{"compound": "La3BiO6", "space_group": "R-3", "method": "r2SCAN", "shear modulus [GPa]": 41, "Young's modulus [GPa]": 110}
{"compound": "MnIr4", "space_group": "I4/m", "system": "double counting: fixed, bands: r2scan, kelvin: 600", "method": "r²SCAN+DMFT at 600 K with a fixed double counting, paramagnetic", "paramagnet's gap by DMFT [eV]": 0.0, "paramagnet's largest lasting local moment along one axis by DMFT [μB]": 1.50, "largest instantaneous local moment along one axis by DMFT [μB]": 2.50}
{"compound": "Cd3MnTe4", "space_group": "Pmm2", "method": "r²SCAN+rVV10", "density [g/cm³]": 5.57, "energy above competing phases [meV/atom]": 9, "cohesive energy [eV/atom]": 2.70}
{"compound": "ZnCoF6", "space_group": "R-3", "method": "r²SCAN+U", "bulk modulus [GPa]": 44}
{"compound": "w-BN", "space_group": "P6_3mc", "expt.": "bulk modulus = 375 GPa (wurtzite)", "method": "r2SCAN", "bulk modulus [GPa]": 392}
{"compound": "AgAl3As2Te2", "space_group": "P-4m2", "method": "r2SCAN", "shear modulus [GPa]": 26, "Young's modulus [GPa]": 67}
{"compound": "Ti4CN3", "space_group": "R-3m", "method": "r2SCAN", "volume [Å³/atom]": 9.6}
{"compound": "ordered Sr0.5Ca0.5O2", "space_group": "C2", "method": "the RPA on formation and cohesion (on r²SCAN's orbitals)", "cohesive energy by the RPA [eV per atom]": 4.32, "formation energy by the RPA [eV per atom]": -2.17}